Compound & Case & Method & Remark & Result \\
\hline
atomic N on CH2CHCH2-precovered Ru(0001) (2.9 CH2CHCH2/nm²) & slab cell with a surface area of 1.02 nm² & optB88-vdW//rev-vdW-DF2 & the same calculation in rev-vdW-DF2 missed its lab check on clean surfaces & formation energy (against NH3(g) and H2(g)) -0.33 eV; change in adsorption energy from the clean surface (positive if weaker) 0.04 eV \\
near-interface Si_C defect in SiO2/4H-SiC(1-100) & 1.9 Å into the 4H-SiC from interface 1, at a site bonded to 4 Si, Fermi level at the VBM of 4H-SiC, against Si and graphite & HSE06 & one site in one model; not checked against measurements & formation energy (charge +2) 4.21 eV; formation energy (charge +1) 3.76 eV; formation energy (charge 0) 4.01 eV \\
interstitial O in amorphous In-Ga-Zn oxide (In:Ga:Zn = 1:1:2) & at a site where it rests at charge 0 as a peroxide ion, with O bonded to Zn at 1.97 Å, In at 2.17 Å, and O bonded to Zn at 2.06 Å, Zn at 2.06 Å, Zn at 2.41 Å, Fermi level at the conduction band minimum, against ½O2 & r2SCAN & a learned potential made the glass; not checked against measurements, and a related check on crystals missed; a single hole may be bound too weakly; one site in one model & formation energy (charge -1) 0.28 eV \\
SiCl2OC(CH3)(CHC(CH3)(O)) adsorbed on Sc/Si-terminated ScSi(010) (axes c < a < b) & - & rev-vdW-DF2 & this method missed its lab check & formation energy (against CH4(g), H2O(g), SiH4(g), HCl(g) and H2(g)) -0.69 eV \\
Zn on Hf's site near the interface of amorphous HfO2 on amorphous InGaZn4O7 & 5.9 Å into the amorphous HfO2 from interface 1, at a site bonded to 6 O, Fermi level at the VBM of amorphous InGaZn4O7, against hcp Zn and hcp Hf & HSE06 & one site in one model; a hybrid's energy for a metal is a doubtful reference; not checked against measurements & formation energy (charge -1) 11.56 eV; formation energy (charge -2) 12.90 eV \\
near-interface In_Hf in an a-HfO2/a-InGa3Zn2O8 stack & located 0.6 Å from interface 2 within amorphous HfO2, 6 O nearest neighbours, E_F at VBM(a-InGa3Zn2O8), μ referenced to tetragonal In, hcp Hf & r2SCAN & one site in one model; includes a wider rearrangement of the stack; not converged with the cell's size; not checked against measurements & formation energy (charge +1) 6.22 eV \\
interstitial H near the interface of amorphous SiO2 on monolayer MoS2 & 0.4 Å into the monolayer MoS2 from interface 1, bonded to 1 O at charge +1, bonded to 1 S at charge -1, Fermi level at the VBM of monolayer MoS2, against H2 molecules & HISS & one site in one model; its depth differs with its charge; not checked against measurements & formation energy (charge +1) -0.09 eV \\
extra H atom at an interstitial site near the amorphous La2O3/amorphous SiO2 interface & site 4.0 Å deep on the a-La2O3 side of interface 1, coordination 1 La + 1 O for q = +1, 3 La for q = -1, E_F at the a-La2O3 VBM, chemical potential from molecular H2 & HISS & one site in one model; not checked against measurements & formation energy (charge +1) -3.94 eV \\
extra O atom at an interstitial site near the amorphous HfO2/amorphous In2O3 interface & site 2.3 Å deep on the a-In2O3 side of interface 2, coordination 1 In + 1 O for q = +2, 3 In for q = -2, E_F at the a-In2O3 VBM, chemical potential from molecular O2 & r2SCAN & one site in one model; the defect moves or rebonds away from this site; not converged with the cell's size; its depth differs with its charge; not checked against measurements & formation energy (charge -1) 2.31 eV; formation energy (charge -2) 3.45 eV \\
extra O atom at an interstitial site near the amorphous HfO2/amorphous In3GaZn2O8 interface & 4.3 Å into the amorphous In3GaZn2O8 from interface 2, bonded to 2 In + 2 Zn at charge +2, bonded to 3 In + 1 Zn at charge -2, Fermi level at the VBM of amorphous In3GaZn2O8, against O2 molecules & HSE06 & one site in one model; not checked against measurements & formation energy (charge 0) 1.16 eV \\
SiF2N(CH3)2 adsorbed on Si-terminated HfSi(210) (axes b < c < a) & - & r2SCAN+rVV10//rev-vdW-DF2 & the same calculation in rev-vdW-DF2 missed its lab check & formation energy (against CH4(g), NH3(g), SiH4(g), HF(g) and H2(g)) -2.60 eV \\
atomic H adsorbate on Si-terminated tetragonal MoSi2(112) with a preadsorbed H density of 7.3 per nm² & slab cell with a surface area of 1.65 nm² & r2SCAN+rVV10//rev-vdW-DF2 & the same calculation in rev-vdW-DF2 missed its lab check on clean surfaces & formation energy (against H2(g)) -0.37 eV \\
Al(CH3)3Cl at Al-terminated ZrAl3(110) (D0₂₃ phase) & - & RPBE//rev-vdW-DF2 & the same calculation in rev-vdW-DF2 missed its lab check & formation energy (against Al(s), CH4(g), HCl(g) and H2(g)) 0.64 eV \\
interstitial fluorine in amorphous indium gallium zinc oxide (In:Ga:Zn = 3:1:2) & at a site where it rests at charge -1 as a fluoride ion, with F bonded to In at 2.18 Å, Ga at 2.32 Å, In at 2.34 Å, Zn at 2.50 Å, Fermi level at the conduction band minimum, against ½F2 & r2SCAN & a learned potential made the glass; not checked against measurements; one site in one model & formation energy (charge -1) -2.78 eV \\
IrO(acac) adsorbed on the Ir(100) surface & acac: acetylacetonate & optB88-vdW//rev-vdW-DF2 & the same calculation in rev-vdW-DF2 missed its lab check & formation energy (against Ir(s), CH4(g), H2O(g) and H2(g)) 4.68 eV \\
interstitial oxygen in amorphous indium gallium zinc oxide (In:Ga:Zn = 3:1:1) & where, in charge state 0, a peroxide bond joins an O lying 1.99 Å from Zn and 2.18 Å from In to an O lying 2.15, 2.24 and 2.64 Å from three In atoms, E_F at the conduction band bottom, referenced to half the energy of O2 & HSE06 & a learned potential made the glass; not checked against measurements, and a related check on crystals missed; one site in one model; includes a lasting rearrangement of the glass & formation energy (charge -2) -0.35 eV \\
extra C atom at an interstitial site near the amorphous Al2O3/amorphous InGaZn4O7 interface & 5.7 Å into the amorphous InGaZn4O7 from interface 2, bonded to 3 O at charge +4, bonded to 1 In + 2 O at charge +2, Fermi level at the VBM of amorphous InGaZn4O7, against graphite & HSE06 & one site in one model; includes a wider rearrangement of the stack; not converged with the cell's size; an unsure charge correction; its depth differs with its charge; not checked against measurements & formation energy (charge +4) -7.59 eV \\
interface-adjacent H interstitial in the HfO2/GaN(0001) heterostructure & 0.1 Å into the GaN from interface 2, the N face, (000-1), of GaN against HfO2, bonded to 1 N at charge +1, bonded to 3 Hf at charge -1, Fermi level at the VBM of GaN, against H2 molecules & HSE06 & one site in one model; includes a wider rearrangement of the stack; not converged with the cell's size; not checked against measurements & formation energy (charge -1) 2.18 eV \\
Si vacancy near the Al2O3/Si(001) interface & 8.6 Å into the Si from interface 2, the lower (001) face of Si against Al2O3, at a site bonded to 4 Si, Fermi level at the VBM of Si, against Si & HSE06 & one site in one model; a broken-symmetry spin state; not checked against measurements & formation energy (charge 0) 4.24 eV \\
Ir(C2H4) adsorbed on (110)-oriented, Al/Ir-terminated IrAl after prior adsorption of 5.9 AlCl per nm² & slab cell with a surface area of 1.02 nm² & RPBE//rev-vdW-DF2 & the same calculation in rev-vdW-DF2 missed its lab check on clean surfaces & formation energy (against Ir(s), CH4(g) and H2(g)) 1.35 eV; change in adsorption energy from the clean surface (positive if weaker) -1.19 eV \\
Si vacancy near the Si2N2O/Si(001) interface & Si side of interface 2, depth 3.5 Å, site with 4 Si neighbors, E_F = E_VBM of Si, Si reference & HISS & one site in one model; includes a wider rearrangement of the stack; the carrier is trapped on other atoms nearby; not checked against measurements & formation energy (charge -1) 4.06 eV \\
amorphous gallium zinc oxide (Ga:Zn = 5:1 in atomic ratio) with interstitial oxygen & where the defect of charge 0 is a peroxide species, first O coordinated to Ga at 1.98 Å and Zn at 2.02 Å, second to Ga at 1.89 Å and Zn at 2.06 Å, E_F at the bottom of the conduction band, with respect to 1/2 O2 & HSE06 (relaxed in HSE06) & a learned potential made the glass; not checked against measurements, and a related check on crystals missed; one site in one model & formation energy (charge -1) -0.27 eV; formation energy (charge -2) -2.28 eV \\
AlH2(N(CH3)3) adsorbed on Al/Cu-terminated η2-CuAl(001) (axes b < c < a) & - & optB88-vdW//rev-vdW-DF2 & the same calculation in rev-vdW-DF2 missed its lab check & formation energy (against Al(s), CH4(g), NH3(g) and H2(g)) 0.68 eV \\
near-interface C_Si defect in Al2O3/4H-SiC(0001) & 1.0 Å into the 4H-SiC from interface 1, the Si face, (0001), of 4H-SiC against Al2O3, at a site bonded to 3 C + 1 O, Fermi level at the VBM of 4H-SiC, against graphite and Si & HISS & one site in one model; includes a wider rearrangement of the stack; not converged with the cell's size; an unsure charge correction; not checked against measurements & formation energy (charge -2) 10.36 eV \\
interstitial oxygen close to the interface of amorphous Al2O3 with the (001) face of In2O3 in the bixbyite structure & 0.0 Å into the amorphous Al2O3 from interface 2, bonded to 1 Al + 1 In + 1 O at charge +2, bonded to 4 In at charge -2, Fermi level at the VBM of bixbyite In2O3, against O2 molecules & r2SCAN & one site in one model; the defect moves or rebonds away from this site; its depth differs with its charge; not checked against measurements & formation energy (charge -1) 3.22 eV; formation energy (charge -2) 4.80 eV \\
substitutional N on the O site in amorphous Ga-Zn-O (Ga:Zn = 1:2) & averaged over sites, E_F = CBM, ½N2 and ½O2 references & HSE06 & a learned potential made the glass; not checked against measurements, and a related check on crystals missed; a single hole may be bound too weakly & formation energy (charge 0) 4.59 eV \\
CH2C(CH2)NC adsorbed on Ni-terminated δ-Ni2Si(100) (axes b < a < c) precovered with 8.6 SiCl per nm² & 1.05 nm² cell & RPBE//rev-vdW-DF2 & the same calculation in rev-vdW-DF2 missed its lab check on clean surfaces; the layer has a lower arrangement that the search missed & formation energy (against CH4(g), NH3(g) and H2(g)) 9.09 eV \\
C2H5* on I-precovered Mo(110), 5.3 I nm⁻² & slab cell with a surface area of 1.12 nm² & RPBE//rev-vdW-DF2 & the same calculation in rev-vdW-DF2 missed its lab check on clean surfaces & formation energy (against CH4(g) and H2(g)) 2.44 eV; change in adsorption energy from the clean surface (positive if weaker) 1.12 eV \\
S-on-O substitution near the interface between an amorphous HfO2 overlayer and a MoS2 monolayer & 1.4 Å into the amorphous HfO2 from interface 2, at a site bonded to 3 Hf, Fermi level at the VBM of monolayer MoS2, against orthorhombic S8 and O2 molecules & r2SCAN+rVV10 & one site in one model; includes a wider rearrangement of the stack; not checked against measurements & formation energy (charge +2) -0.09 eV; formation energy (charge +1) 1.92 eV; formation energy (charge 0) 2.40 eV \\
H on hfac-precovered Rh(211) (2.2 hfac nm⁻²) & 1.78 nm² cell, hfac: hexafluoroacetylacetonate & optB88-vdW//rev-vdW-DF2 & the same calculation in rev-vdW-DF2 missed its lab check on clean surfaces; the layer rearranges into a lower form than its reference; the search may have missed a lower arrangement of the layer & formation energy (against H2(g)) -0.40 eV \\
AlH(CH3) adsorbed on Al-terminated θ-CuAl2(001) precovered with 3.8 (Cp) per nm² & 1.83 nm² cell & rev-vdW-DF2 & this method missed its lab check on clean surfaces; the surface itself rearranges; an adsorbed state may be short-lived; the search may have missed a lower arrangement of the layer & formation energy (against Al(s) and CH4(g)) 1.13 eV \\
SiH2I adsorbed on Co/Si-terminated CoSi(100) precovered with 1.3 iPr-amd per nm² & 1.56 nm² cell, iPr-amd: N,N'-diisopropylacetamidinate & r2SCAN+rVV10//rev-vdW-DF2 & the same calculation in rev-vdW-DF2 missed its lab check on clean surfaces; the slab's lower magnetic state isn't used & formation energy (against SiH4(g), HI(g) and H2(g)) -3.15 eV \\